Computed values

Co2LiO4 in Imma, element: Co by PBEsol+U+V (U and V by linear response) → band gap calculated with PBEsol+U+V 1.64 eV
BiTlNa2 in Fm-3m, temperature: 300, doping: 20 by scattering in proportion to the density of states in r2SCAN with spin-orbit coupling → Seebeck coefficient α with DOS-proportional scattering at an n-type carrier density of 10²⁰ cm⁻³ and 300 K -9 μV/K, Seebeck coefficient α at 300 K for 10²⁰ cm⁻³ hole doping with relaxation time τ ∝ 1/DOS -22 μV/K